{"formula": "4H-SiC", "sg": "P6₃mc, hexagonal", "case": "carbon-site ruthenium (Ru(C)), 4H polytype, quasi-cubic (k) C site, neutral, averaged over directions", "xc": "r2SCAN + T-matrix and Boltzmann transport", "remark": "this method missed its lab check", "n_defect for a 10% reduction in κ_L at 300 K [cm^-3]": 2.4e+18, "n_defect for a 50% reduction in κ_L at 300 K [cm^-3]": 4.7e+19}